{"compound": "ordered W0.5Mo0.5S2", "system": "isolated sheet, under an in-plane biaxial strain of +0.75%", "method": "HSE06@PBE", "electron affinity (EA) [eV]": 3.85}
{"compound": "Bi4SSe2Te3", "system": "sheet", "method": "HSE06@PBE", "remark": "doubtful", "electron affinity (EA) [eV]": 4.66}
{"compound": "ordered W0.5Mo0.5Se2", "system": "isolated sheet, uniaxial ε = +1.6% along the shortest lattice translation", "method": "PBEsol", "electron affinity (EA) [eV]": 3.76}
{"compound": "I4PbSn", "system": "isolated sheet", "method": "PBE", "electron affinity (EA) [eV]": 3.96}
{"compound": "BrPZn2", "system": "isolated sheet, ε_xx = +1.5%, other strain components zero, x ∥ shortest lattice vector", "method": "revPBE+SOC", "remark": "doubtful", "electron affinity (EA) [eV]": 3.78}
{"compound": "Sb2SnTe4", "system": "isolated sheet", "method": "PBEsol", "electron affinity (EA) [eV]": 4.28}
{"compound": "GeSe", "system": "isolated sheet", "method": "PBEsol", "electron affinity (EA) [eV]": 3.42}
{"compound": "MoSSe", "system": "isolated sheet", "method": "rSCAN", "remark": "doubtful", "electron affinity (EA) [eV]": 4.69}
{"compound": "ordered PbSnI3.5Br0.5", "system": "isolated sheet, under an in-plane biaxial strain of +2%", "method": "PBE", "remark": "doubtful", "electron affinity (EA) [eV]": 4.19}
{"compound": "ordered W0.5Mo0.5O3", "system": "isolated sheet, under an in-plane biaxial strain of +1.5%", "method": "HSE03", "remark": "doubtful", "electron affinity (EA) [eV]": 6.85}
{"compound": "CrO6W", "system": "isolated sheet", "method": "revTPSS", "remark": "doubtful", "electron affinity (EA) [eV]": 7.99}
{"compound": "OPb", "system": "isolated sheet, under an in-plane biaxial strain of -1%", "method": "LDA", "electron affinity (EA) [eV]": 2.26}
{"compound": "SSeSn", "system": "isolated sheet, under an in-plane biaxial strain of +6%", "method": "PBE", "remark": "doubtful", "electron affinity (EA) [eV]": 5.35}
{"compound": "ordered Mo0.25W0.75Se2", "system": "isolated sheet", "method": "PBEsol", "electron affinity (EA) [eV]": 3.61}
{"compound": "CdSc2Se4", "system": "isolated sheet, lattice parameters set to MgSc2Se4 values", "method": "HSE06", "electron affinity (EA) [eV]": 3.80}
{"compound": "WSTe", "system": "sheet, +0.5% biaxial strain in its plane", "method": "PBE0@PBE", "remark": "doubtful", "electron affinity (EA) [eV]": 2.59}